* near-interface V_O, SiO$_{2}$ on Si-strained Si$_{0.75}$Ge$_{0.25}$(110), layer: amorphous SiO$_{2}$, distance from interface 1: 2.4 Å, bonded atoms: 2 Si: hybrid DFT (HSE06) (remark: one site in one model) net spin magnetic moment in charge state +1 1 μB, shortest distance between Si atoms on opposite sides of the vacancy, charge state +1 3.94 angstrom, highest Hirshfeld atomic spin density, on Si, q = +1 0.68 μB
* near-interface C vacancy, SiO$_{2}$ on the polar faces of 4H SiC, model no. 3, 4H-SiC(0001)/SiO$_{2}$, Si face, interface 1, 1.2 Å inside the SiC, site coordination 4 Si: hybrid DFT (HSE06) (remark: one site in one model; the defect moves or rebonds away from this site) net spin magnetic moment in charge state +2 0.00 μB, shortest distance between Si atoms on opposite sides of the vacancy, charge state +2 3.25 angstrom
* Ge on Si's site near the interface of SiO2 on Si0.5Ge0.5(001) strained to Si, 3.0 Å into the amorphous SiO2 from interface 1, at a site bonded to 4 O: hybrid DFT (HSE06) (remark: one site in one model) net spin magnetic moment in charge state 0 0.00 μB, shortest bond length of the Ge atom, to O, charge state 0 1.718 angstrom, Q(Ge) from IAO analysis, charge state 0 1.71 e
* an O vacancy with added H near the interface of amorphous HfO2 on amorphous SiO2 (model 2), 1.0 Å into the amorphous HfO2 from interface 1: hybrid DFT (HSE06) (remark: one site in one model; the passivant doesn't stay bonded at the defect; its depth differs with its charge) net spin magnetic moment in charge state +3 0.00 μB, shortest bond length of the H atom, to O, charge state +3 0.962 angstrom, Q(H) from IAO analysis, charge state +3 0.43 e